Formula  Space group  Method  Volume per atom [Å³/atom]
RbNaSr2Br6  #146  r2SCAN+rVV10  36.6
Cu6GaO8Cl  #225  r²SCAN  11.3